{"formula": "Gd5As2O10I", "sg": "C2/m", "xc": "r²SCAN", "m*_DOS (electrons) [m0]": 2.1, "conduction band effective density of states Nc at room temperature [cm⁻³]": 7.8e+19, "E(next same-spin CB) − E(lowest CB) [eV]": 0.06, "hole mass [m0]": 9.5, "density of states effective mass of holes [m0]": 13, "valence band effective density of states Nv at room temperature [cm⁻³]": 1.1e+21}
{"formula": "Ba3TiSn2O9", "sg": "P-3m1", "xc": "r²SCAN", "m*_DOS (electrons) [m0]": 0.59, "conduction band effective density of states Nc at room temperature [cm⁻³]": 1.1e+19, "splitting between the lowest and second-lowest conduction bands [eV]": 0.15, "hole mass [m0]": 1.9, "density of states effective mass of holes [m0]": 6.4, "valence band effective density of states Nv at room temperature [cm⁻³]": 4.1e+20}
{"formula": "C16H20Cu2MgN2O22", "sg": "P-1", "xc": "r2SCAN+rVV10", "m*_DOS (electrons) [m0]": 23, "conduction band effective density of states Nc at room temperature [cm⁻³]": 2.8e+21, "E(next same-spin CB) − E(lowest CB) [eV]": 0.60, "hole mass [m0]": 17, "density of states effective mass of holes [m0]": 9.1, "valence band effective density of states Nv at room temperature [cm⁻³]": 6.9e+20}
{"formula": "LiTlCl4", "sg": "P-42c", "xc": "r2SCAN+rVV10", "m*_DOS (electrons) [m0]": 0.69, "conduction band effective density of states Nc at room temperature [cm⁻³]": 1.4e+19, "splitting between the lowest and second-lowest conduction bands [eV]": 0.24, "hole mass [m0]": 3.0, "density of states effective mass of holes [m0]": 6.4, "valence band effective density of states Nv at room temperature [cm⁻³]": 4.1e+20}
{"formula": "C11H14Cl3NO3", "sg": "P21", "xc": "r2SCAN+rVV10", "m*_DOS (electrons) [m0]": 5.2, "conduction band effective density of states Nc at room temperature [cm⁻³]": 2.9e+20, "splitting between the lowest and second-lowest conduction bands [eV]": 0.03, "hole mass [m0]": 15, "density of states effective mass of holes [m0]": 8.0, "valence band effective density of states Nv at room temperature [cm⁻³]": 5.7e+20}
{"formula": "C7H6AgF3N2O2", "sg": "P-1", "xc": "r2SCAN+rVV10", "m*_DOS (electrons) [m0]": 5.7, "conduction band effective density of states Nc at room temperature [cm⁻³]": 3.4e+20, "splitting between the lowest and second-lowest conduction bands [eV]": 0.12, "hole mass [m0]": 4.5, "density of states effective mass of holes [m0]": 4.3, "valence band effective density of states Nv at room temperature [cm⁻³]": 2.2e+20}
{"formula": "Na2CaPuBr8", "sg": "P2/m", "xc": "r2SCAN+rVV10", "m*_DOS (electrons) [m0]": 8.8, "conduction band effective density of states Nc at room temperature [cm⁻³]": 6.5e+20, "E(next same-spin CB) − E(lowest CB) [eV]": 0.02, "separation between Ec↑ and Ec↓ [eV]": 1.24, "hole mass [m0]": 12, "density of states effective mass of holes [m0]": 6.9}
{"formula": "Tl2RuCl6", "sg": "I4/mmm", "xc": "r2SCAN+rVV10", "m*_DOS (electrons) [m0]": 7.9, "conduction band effective density of states Nc at room temperature [cm⁻³]": 5.6e+20, "E(next same-spin CB) − E(lowest CB) [eV]": 0.00, "hole mass [m0]": 5.5, "density of states effective mass of holes [m0]": 6.6, "valence band effective density of states Nv at room temperature [cm⁻³]": 4.3e+20}